Computed values

1. germanium vacancy close to the interface between SiO2 and Si0.5Ge0.5(001) strained to the Si lattice constant, depth in Si0.5Ge0.5 = 6.2 Å relative to interface 2, first-shell neighbours 2×Ge, 2×Si: HSE06 (remark: one site in one model) net spin moment (charge state -1) 1 μB, shortest distance across the vacancy, Si-Ge (charge state -1) 2.97 Å, largest Hirshfeld spin of one atom, on Si (charge state -1) 0.24 μB
2. interstitial H inside the layer of free-standing monolayer GaS: HSE06 (remark: such sites, shapes and spins missed their lab check) net spin moment (charge +1) 0.0 μB, distance from the H atom to its nearest neighbour, Ga (charge +1) 1.69 Å, Bader charge of the H atom (charge +1) -0.47 e, net spin moment (charge 0) 1 μB, distance from the H atom to its nearest neighbour, Ga (charge 0) 1.91 Å, Bader charge of the H atom (charge 0) -0.39 e
3. one NO molecule on free-standing monolayer h-BN with a ten-atom hole (two fused rings) whose 8 rim atoms each carry one H, the relaxed defect's two sides differ, and one is called the upper, in its physisorption well on the upper side on the way in: RPBE-D3(0) on r2SCAN+rVV10 geometries net spin moment 1 μB
4. a Ga vacancy near the interface of Al2O3 on As-terminated In0.5Ga0.5As(001), 5.4 Å into the In0.5Ga0.5As from interface 2, the lower As-terminated (001) face of In0.5Ga0.5As against Al2O3, at a site bonded to 4 As: HSE06 (remark: one site in one model) net spin moment (charge state -2) 1 μB, shortest distance across the vacancy, As-As (charge state -2) 3.48 Å, largest Hirshfeld spin of one atom, on As (charge state -2) 0.56 μB
5. In on Si's site near the interface of pseudomorphic Si0.75Ge0.25 on Si(001), 2.0 Å into the Si from interface 1, at a site bonded to 4 Si: HSE06 (remark: one site in one model) net spin moment (charge state -1) 0.00 μB, length of the In atom's shortest bond, to Si (charge state -1) 2.516 Å, intrinsic atomic orbital (IAO) charge of the In atom (charge state -1) -0.10 e
6. nitrogen on the oxygen site near the interface of SiO2 on polar-face Al0.25Ga0.75N, 5.6 Å inside a-SiO2, from interface 1, the metal face (0001) of Al0.25Ga0.75N against SiO2, at a 2-fold Si-coordinated site: HSE06 (remark: one site in one model) net spin moment (charge state 0) 1 μB, length of the N atom's shortest bond, to Si (charge state 0) 1.726 Å, intrinsic atomic orbital (IAO) charge of the N atom (charge state 0) -0.80 e, largest Hirshfeld spin of one atom, on N (charge state 0) 0.77 μB
7. N-vacancy defect near the interface between Si3N4 and GaN(1-100), distance to interface 2 = 3.5 Å, in a-Si3N4, Si coordination number 3: HSE06 (remark: one site in one model) net spin moment (charge state 0) 1 μB, shortest distance across the vacancy, Si-Si (charge state 0) 2.60 Å, largest Hirshfeld spin of one atom, on Si (charge state 0) 0.35 μB
8. near-interface V_As in a pseudomorphic In0.5Al0.5As/In0.5Ga0.5As(001) heterostructure, depth in In0.5Al0.5As = 5.1 Å relative to interface 1, first-shell neighbours 2×Al, 2×In: HSE06 (remark: one site in one model) net spin moment (charge state 0) 1 μB, shortest distance across the vacancy, In-In (charge state 0) 3.04 Å, largest Hirshfeld spin of one atom, on Al (charge state 0) 0.28 μB
9. Si dangling bond (backed by two Si and one O) with added CH3 near the interface of HfO2/SiO2 on Si(001), bottom interface Si(001)/SiO2, no. 4, 0.5 Å on the Si side: HSE06 (remark: one site in one model; its depth differs with its charge) net spin moment (charge state 0) 0.00 μB
10. O vacancy with added NH near the interface of Al2O3 on Al0.25Ga0.75N(0001), 0.8 Å inside the a-Al2O3 layer, measured from interface 1 with the Ga-face (0001) of Al0.25Ga0.75N: HSE06 (remark: one site in one model) net spin moment (charge state +2) 0.00 μB
11. V_O–N complex near the o-Hf0.5Zr0.5O2(100)/a-Al2O3 interface, 0.0 Å into the a-Al2O3 from interface 1: HSE06 (remark: one site in one model) net spin moment (charge state -1) 0.00 μB, length of the N atom's shortest bond, to Al (charge state -1) 2.036 Å, intrinsic atomic orbital (IAO) charge of the N atom (charge state -1) -0.97 e
12. (V_O + N) near the interface of monolayer WS2 with an overlying amorphous HfO2 film, 1.1 Å into the a-HfO2 from interface 1: HSE06+D3(BJ) (remark: one site in one model) net spin moment (charge state +1) 0.00 μB, length of the N atom's shortest bond, to S (charge state +1) 1.554 Å, intrinsic atomic orbital (IAO) charge of the N atom (charge state +1) -1.02 e
13. near-interfacial silicon vacancy in a SiO2/Si0.75Ge0.25 heterostructure ((001) orientation, Si0.75Ge0.25 strained in plane to match silicon), depth in Si0.75Ge0.25 = 7.8 Å relative to interface 1, first-shell neighbours 1×Ge, 3×Si: HSE06 (remark: one site in one model) net spin moment (charge state -2) 0.00 μB, shortest distance across the vacancy, Si-Ge (charge state -2) 2.59 Å
14. Ga vacancy near the interface of Si3N4 on the polar faces of Al0.25Ga0.75N, interface 1 (Si3N4 against metal-polar (0001) Al0.25Ga0.75N), 5.8 Å into Al0.25Ga0.75N, bonded to 4 N: HSE06 (remark: one site in one model) net spin moment (charge state 0) 3 μB, shortest distance across the vacancy, N-N (charge state 0) 3.41 Å, largest Hirshfeld spin of one atom, on N (charge state 0) 0.66 μB
15. one Cl atom on free-standing monolayer h-BN with a single N vacancy, the relaxed defect's two sides differ, and one is called the upper, at the transition state for passing through: RPBE-D3(0) on r2SCAN+rVV10 geometries net spin moment 0.00 μB, size of the largest atomic moment that opposes the main one (in its PAW sphere) 0.33 μB, size of the largest atomic moment (in its PAW sphere) 0.33 μB
16. interstitial oxygen near the interface between amorphous SiO2 and the underlying amorphous InGaZnO4, InGaZnO4 (amorphous), 4.7 Å in from interface 1, first coordination shell 1 In + 1 O + 1 Zn at defect charge +2 vs. 1 Ga + 1 In + 1 Zn at -2: HSE06 (remark: one site in one model) net spin moment (charge state -2) 0.00 μB, length of the O atom's shortest bond, to Ga (charge state -2) 1.915 Å, intrinsic atomic orbital (IAO) charge of the O atom (charge state -2) -0.97 e
17. O vacancy with added N near the amorphous ZrO2/amorphous SiO2 interface, 0.3 Å into the a-ZrO2 from interface 1: HSE06 (remark: one site in one model; the defect moves or rebonds away from this site) net spin moment (charge state +3) 0.00 μB, length of the N atom's shortest bond, to O (charge state +3) 1.347 Å, intrinsic atomic orbital (IAO) charge of the N atom (charge state +3) -0.15 e
18. near-interface Si vacancy bearing 4 H atoms in the Si3N4/Si(001) stack, 3.8 Å on the silicon side of interface no. 1: HSE06 (remark: one site in one model) net spin moment (charge state 0) 0.00 μB
19. regular O atom (as a self-trapping site) near the interface of amorphous HfO2 on amorphous InGaZn4O7, distance to interface 1 = 3.7 Å, in a-HfO2, Hf coordination number 2: HSE06 (remark: one site in one model) net spin moment (charge state +1) 1 μB, largest Hirshfeld spin of one atom, on O (charge state +1) 0.72 μB
20. C vacancy near the Al2O3/4H-SiC(0001) interface, SiC side of interface 1 between Si-face 4H-SiC(0001) and Al2O3, depth 4.0 Å, site with bonds to 4 Si: HSE06 (remark: one site in one model) net spin moment (charge state -2) 0.00 μB, shortest distance across the vacancy, Si-Si (charge state -2) 2.45 Å
21. substitutional In on an Hf site near the amorphous HfO2/amorphous InGa3Zn2O8 interface, distance to interface 1 = 5.7 Å, in a-HfO2, O coordination number 7: HSE06 (remark: one site in one model) net spin moment (charge state 0) 1 μB, length of the In atom's shortest bond, to O (charge state 0) 2.144 Å, intrinsic atomic orbital (IAO) charge of the In atom (charge state 0) 1.20 e, largest Hirshfeld spin of one atom, on O (charge state 0) 0.59 μB
22. interstitial H near the interface of pseudomorphic Ge on Si(001), 7.3 Å into the Ge from interface 1, bonded to 2 Ge at charge +1, bonded to 1 Ge at charge -1: HSE06 (remark: one site in one model) net spin moment (charge state -1) 0.00 μB, length of the H atom's shortest bond, to Ge (charge state -1) 1.692 Å, intrinsic atomic orbital (IAO) charge of the H atom (charge state -1) -0.19 e
23. Ga on Al's site near the interface of amorphous Al2O3 on amorphous InGaZn4O7, 1.8 Å into the amorphous Al2O3 from interface 2, at a site bonded to 5 O: HSE06 (remark: one site in one model) net spin moment (charge state 0) 0.00 μB, length of the Ga atom's shortest bond, to O (charge state 0) 1.839 Å, intrinsic atomic orbital (IAO) charge of the Ga atom (charge state 0) 1.06 e
24. an As vacancy near the interface of pseudomorphic In0.5Ga0.5As on InP(001), 9.6 Å into the In0.5Ga0.5As from interface 2, at a site bonded to 2 Ga + 2 In: HSE06 (remark: one site in one model; the defect moves or rebonds away from this site) net spin moment (charge state -3) 0.00 μB, shortest distance across the vacancy, Ga-In (charge state -3) 2.66 Å
25. V_O–2F complex near the Si4O5N2/Si(001) interface, 0.3 Å into the a-Si4O5N2 from interface 1: HSE06 (remark: one site in one model) net spin moment (charge state +2) 0.00 μB
26. Ge on Al's site near the interface of amorphous Al2O3 on amorphous InGa3Zn2O8, 0.1 Å into the amorphous InGa3Zn2O8 from interface 1, at a site bonded to 5 O: HSE06 (remark: one site in one model) net spin moment (charge state +1) 0.00 μB, length of the Ge atom's shortest bond, to O (charge state +1) 1.764 Å, intrinsic atomic orbital (IAO) charge of the Ge atom (charge state +1) 1.59 e
27. O vacancy with added H and F near the a-Al2O3/a-InGaZnO4 interface, 5.1 Å into the a-Al2O3 from interface 1: HSE06 (remark: one site in one model) net spin moment (charge state +1) 1 μB, largest Hirshfeld spin of one atom, on H (charge state +1) 0.43 μB
28. Al substitutional at the S site of freestanding single-layer 1T-HfS2: HSE06 (remark: such sites, shapes and spins missed their lab check) net spin moment (charge +2) 1 μB, distance from the Al atom to its nearest neighbour, S (charge +2) 2.47 Å, height of the Al atom above the sheet's outer atomic plane (charge +2) 0.72 Å, Bader charge of the Al atom (charge +2) 0.68 e, net spin moment (charge +1) 0.0 μB, distance from the Al atom to its nearest neighbour, S (charge +1) 2.54 Å
29. C_O + H near the interface of amorphous HfO2 on amorphous In3GaZn2O8, 0.5 Å into the a-In3GaZn2O8 from interface 1: HSE06 (remark: one site in one model; the passivant doesn't stay bonded at the defect) net spin moment (charge state +4) 1 μB, largest Hirshfeld spin of one atom, on Ga (charge state +4) 0.32 μB
30. oxygen vacancy with an added nitrogen atom near the interface of monoclinic HfO2(001) deposited on amorphous SiO2, d = 0.7 Å from interface 1 into m-HfO2: HSE06 (remark: one site in one model; the defect moves or rebonds away from this site) net spin moment (charge state +4) 1 μB, length of the N atom's shortest bond, to O (charge state +4) 1.272 Å, intrinsic atomic orbital (IAO) charge of the N atom (charge state +4) 0.12 e, largest Hirshfeld spin of one atom, on N (charge state +4) 0.49 μB
31. one HF molecule on free-standing graphene with a trivacancy, bond-broken, chemisorbed state: rev-vdW-DF2 on r2SCAN+rVV10 geometries (remark: bonds of the sheet break open; one such state, which may not be the lowest) net spin moment 1.04 μB
32. Al substituting for Si close to the interface of SiO2 with the polar 4H-SiC surfaces, 1.3 Å into the amorphous SiO2 from interface 2, the C face, (000-1), of 4H-SiC against SiO2, at a site bonded to 1 C + 3 O: HSE06 (remark: one site in one model) net spin moment (charge state 0) 1 μB, length of the Al atom's shortest bond, to O (charge state 0) 1.661 Å, intrinsic atomic orbital (IAO) charge of the Al atom (charge state 0) 1.33 e, largest Hirshfeld spin of one atom, on C (charge state 0) 0.46 μB